Calculated properties

Ca0.375Sr0.625SiO3 (space group #2), disordered solid solution / r2SCAN meta-GGA / V/N: 13.6 Å^3/atom